A Zn atom (bonded to 4 O; 3.27 Å from the defect) at interstitial H (charge +1; as a hydroxyl; nearest metals Zn at 2.3 Å, Zn at 2.4 Å, In at 2.6 Å, In at 2.8 Å and In at 2.9 Å) in a-InZnO (In:Zn = 1:3) was studied in HSE06 on r2SCAN geometries (remark: such values missed their lab check; a learned potential made the glass), where its electric quadrupole interaction constant C_Q(⁶⁷Zn) equals 13.5 MHz. A Zn atom (bonded to 4 O; 2.48 Å from the defect) at interstitial H (charge -1; as a hydroxyl; nearest metals Zn at 2.3 Å, Zn at 2.3 Å, Zn at 2.5 Å, Zn at 2.5 Å and In at 2.6 Å) in a-InZnO (In:Zn = 1:5) was studied in r²SCAN (remark: such values missed their lab check; a learned potential made the glass; it may ionize in a larger cell; metals trap two of the electrons, and in HSE06 such forms are almost never as stable as charge +1; the sign means little, as η is near 1), where its electric quadrupole interaction constant C_Q(⁶⁷Zn) equals 17.0 MHz and its quadrupolar asymmetry equals 0.98. A Zn atom (bonded to 4 O; 3.72 Å from the defect) (the lower in coupling of 2 such) at an O vacancy (charge +2; the missing O was bonded to 2 In and 2 Zn; nearest metals In at 2.3 Å, In at 2.6 Å, Zn at 2.7 Å, Zn at 3.0 Å and Zn at 3.1 Å) in amorphous In-Ga-Zn oxide (In:Ga:Zn = 2:1:3) was studied in r²SCAN (remark: such values missed their lab check; a learned potential made the glass), where its electric quadrupole interaction constant C_Q(⁶⁷Zn) equals -23.5 MHz and its quadrupolar asymmetry equals 0.34. Within r²SCAN, a Zn atom (neighbours O at 1.97, 1.98 and 2.06 Å; H at 1.62 Å; nearest metal Ga at 3.02 Å; 1.62 Å from the defect) at interstitial H (charge -1; as H on metal; nearest metals Zn at 1.6 Å, Zn at 1.7 Å, Ga at 3.2 Å, Ga at 3.2 Å and Ga at 3.5 Å) in amorphous Ga-Zn oxide (Ga:Zn = 1:1) (remark: such values missed their lab check; a learned potential made the glass; usually not the lowest form at this charge; includes a lasting rearrangement of the glass) is found to have an electric quadrupole interaction constant C_Q(⁶⁷Zn) of -22.5 MHz and a quadrupolar asymmetry of 0.66. A Zn atom (bonded to 4 O; 3.84 Å from the defect) at an O vacancy holding one H (charge +1; as H on metal; the missing O was bonded to 1 In and 2 Ga; nearest metals Ga at 1.6 Å, Ga at 2.8 Å, In at 2.8 Å, In at 2.9 Å and Zn at 3.2 Å) in amorphous In-Ga-Zn oxide (In:Ga:Zn = 1:2:1) was studied in LAK on r2SCAN geometries (remark: such values missed their lab check; a learned potential made the glass; the sign means little, as η is near 1), where its electric quadrupole interaction constant C_Q(⁶⁷Zn) equals -14.8 MHz. A Zn atom (bonded to 4 O; 3.78 Å from the defect) at an O vacancy (charge 0; the missing O was bonded to 2 In and 2 Zn; nearest metals In at 1.7 Å, Zn at 2.1 Å, Zn at 2.4 Å, In at 2.6 Å and Zn at 3.2 Å) in a-InZnO (In:Zn = 1:2) was studied in r²SCAN (remark: such values missed their lab check; a learned potential made the glass; it may ionize in a larger cell; the sign means little, as η is near 1), where its electric quadrupole interaction constant C_Q(⁶⁷Zn) equals 11.9 MHz and its quadrupolar asymmetry equals 0.91. A Zn atom (bonded to 4 O at 1.93 to 2.04 Å) (the higher in coupling of 2 such) in a-GaZnO (Ga:Zn = 1:2) (defect-free, quenched sample 4) was studied in HSE06 on r2SCAN geometries (remark: such values missed their lab check; a learned potential made the glass), where its electric quadrupole interaction constant C_Q(⁶⁷Zn) equals 16.7 MHz. A Zn atom (bonded to 4 O; 2.52 Å from the defect) at an O vacancy holding one H (charge -1; as H on metal; the missing O was bonded to 2 Ga and 1 Zn; nearest metals Ga at 1.5 Å, Ga at 1.7 Å, Zn at 2.1 Å, Zn at 3.2 Å and Zn at 3.4 Å) in amorphous oxide with a metal composition of In:Ga:Zn = 1:1:2 was studied in r²SCAN (remark: such values missed their lab check; a learned potential made the glass; metals trap two of the electrons, and in HSE06 such forms are almost never as stable as charge +1; the sign means little, as η is near 1), where its electric quadrupole interaction constant C_Q(⁶⁷Zn) equals 15.2 MHz and its quadrupolar asymmetry equals 0.95. A Zn atom (bonded to 5 O; to 4 O without the defect; 2.61 Å from the defect) at an O vacancy (charge +2; the missing O was bonded to 1 Ga and 2 Zn; nearest metals Ga at 2.2 Å, Zn at 2.4 Å, Zn at 2.6 Å, Ga at 3.2 Å and Ga at 3.5 Å) in amorphous oxide with a metal composition of In:Ga:Zn = 1:4:1 was studied in r²SCAN (remark: such values missed their lab check; a learned potential made the glass; includes a lasting rearrangement of the glass), where its electric quadrupole interaction constant C_Q(⁶⁷Zn) equals -32.9 MHz and its quadrupolar asymmetry equals 0.63. Within r²SCAN, a Zn atom (bonded to 4 O at 1.92 to 2.05 Å) (the higher in coupling of 2 such) in a-GaZnO (Ga:Zn = 1:5) (defect-free, quenched sample 6) (remark: such values missed their lab check; a learned potential made the glass) is found to have an electric quadrupole interaction constant C_Q(⁶⁷Zn) of 19.7 MHz and a quadrupolar asymmetry of 0.17. A Zn atom (bonded to 4 O at 1.91 to 2.14 Å) in amorphous In-Zn oxide (In:Zn = 2:1) (defect-free, quenched sample 8) was studied in r²SCAN (remark: such values missed their lab check; a learned potential made the glass), where its electric quadrupole interaction constant C_Q(⁶⁷Zn) equals 22.9 MHz and its quadrupolar asymmetry equals 0.82. Within r²SCAN, a Zn atom (bonded to 4 O; 3.81 Å from the defect) at interstitial H (charge -1; as H on metal; nearest metals Zn at 1.6 Å, Zn at 1.7 Å, In at 3.1 Å, In at 3.4 Å and Zn at 3.4 Å) in amorphous oxide with a metal composition of In:Ga:Zn = 5:1:6 (remark: such values missed their lab check; a learned potential made the glass; usually not the lowest form at this charge; includes a lasting rearrangement of the glass) is found to have an electric quadrupole interaction constant C_Q(⁶⁷Zn) of -27.2 MHz and a quadrupolar asymmetry of 0.58.